Calculated properties

DFT-r2SCAN gives a Zn atom (bonded to 4 O; 3.09 Å from the defect) at an O vacancy holding two H (charge 0; as two H on metals; the missing O was bonded to 3 Zn; nearest metals Zn at 1.6 Å, Zn at 2.1 Å, Zn at 2.3 Å, Zn at 3.1 Å and In at 3.7 Å) in a-InGaZnO4 model prepared by cooling at 270 K/ps (remark: not checked against measurements; a learned potential made the glass; with the core hole its sign may differ) an initial-state Zn 1s binding-energy shift (relative to its element's mean in the defect-free film) of 0.02 eV and an initial-state Zn 1s binding-energy shift (relative to the same atom without the defect) of 0.13 eV.